First-principles data

We ran PBEsol on AgGaInPt [F-43m, cubic] (remark: doubtful) and found that its density of states within about 0.2 eV of the Fermi level is 0.280 states/eV per atom.